alpha-GeTe (R3m) ((0001)-plane biaxial strain: -0.8%) was studied in HSE06@PBE, where its calculated electronic band gap equals 0.69 eV. In the lab, unstrained GeTe (R3m) shows an optical gap of 0.5 eV.